DFT results

Formula  Symmetry  Case  Theory  Remark  Result  lab value
Al₂Cu₃Rh₃  R3̄m  -  DFT-PBE  -  ΔEf -0.28 eV per atom  -
GaCoMnNb  F4̄3m  -  DFT-PBEsol  -  ρ 9.066 g/cm3; nearest-neighbor distance averaged over all atoms 2.543 Å; a-axis length 5.873 Å; average distance from the Ga site to its 8 nearest neighbors 2.543 Å  -
GaInS₃  R3c  (0001) biaxial strain, ε = -1.5%  SevenNet-l3i5+D3(BJ) (machine-learned potential)  -  average volume per atom 19.9 Å³/atom  -
CsCl-type AlTi  -  -  TPSS  doubtful: it includes the strain energy of another functional's geometry  ΔEf -0.29 eV per atom  AlTi (P4/mmm): formation enthalpy -0.39 eV/atom